An ordered monolayer of the phosphonic acid C11H25O3P (R-PO(OH)2 → RPO3H* + ½ H2, R = undecyl) on bare (111)-oriented copper surface (Γ = 4.55 molecules nm⁻², 1/cell) was studied in optB88-vdW on rev-vdW-DF2 geometries (remark: not checked against measurements), where its reaction energy per molecule relative to the uncoated surface and gas-phase molecules (negative = favorable) equals -2.67 eV.